Formula & Space group & Case & Theory & Remark & Surface energy γ [J/m²] \\
\hline
tetragonal PdPt$_{3}$ (112) & I4/mmm & - & DFT (r2SCAN) & - & 1.66 \\
tetragonal Fe$_{5}$Al$_{4}$Si (103) & P4/mmm & - & DFT (r2SCAN) & - & 1.92 \\
hexagonal Ti$_{5}$As$_{3}$ (10-10) & P6$_{3}$/mcm & - & DFT (r2SCAN) & - & 1.43 \\
Sr2SnS5 & P21212 & (110) surface & DFT (r2SCAN) & may be polar & 0.64 \\
monoclinic MnCoSi$_{2}$ (010) & P2$_{1}$ & nonmagnetic calculation & DFT (PBEsol) & - & 2.49 \\
Li3SrPd & P21/m & (001) surface & DFT (r2SCAN) & - & 0.38 \\
Ti3Zn2N & P4132 & (210) surface & DFT (PBEsol) & - & 2.27 \\
tetragonal Ba$_{3}$FeSbO$_{7}$ (100) & I4mm & - & r2SCAN+U & - & 0.99 \\
tetragonal Ag$_{2}$InAlTe$_{4}$ (101) & I-4 & - & r2SCAN+rVV10 & - & 0.41 \\
cubic Si(CN$_{2}$)$_{2}$ (111) & Pn-3m & - & DFT (r2SCAN) & - & 0.93 \\
monoclinic PtIn (11-1) & C2/m & - & DFT (r2SCAN) & - & 1.07 \\
tetragonal ScV$_{2}$Ga$_{4}$ (110) & I4/mmm & - & DFT (r2SCAN) & - & 1.61 \\